Crystal & Symmetry & Functional & Elastic modulus c$_{11}$ [GPa] & Elastic modulus c$_{12}$ [GPa] & Elastic modulus c$_{13}$ [GPa] & Elastic modulus c$_{22}$ [GPa] & Elastic modulus c$_{23}$ [GPa] & Elastic modulus c$_{33}$ [GPa] \\
\hline
AgMg$_2$La & Cmcm, No. 63 & r²SCAN & 71.1 & 38.3 & 40.0 & 83.0 & 29.0 & 64.0 \\